First-principles data

WC gives hexagonal zirconium molybdenum carbide Zr2MoC2 (space group P-6m2) a density of states within about 0.2 eV of the Fermi level of 0.388 states/eV per atom.
DFT (LDA) predicts that fluorite-type AuIn2 (-0.75% uniaxial strain along [111]) has a density of states within about 0.2 eV of the Fermi level of 0.345 states/eV per atom and a mean Fermi velocity of 11.56 10⁵ m/s.
TM predicts that orthorhombic tridymite (SiO2) (space group C222_1) (+0.8% biaxial strain in the (010) plane) has an energy relative to the unstrained cell of -0.045 meV/atom and a mean in-plane stress, positive in tension of 0.293 GPa.
SevenNet-0 (machine-learned potential) gives orthorhombic intermetallic W2Co2Ni3 (space group Cmmm) a volume of 12 Å³ per atom.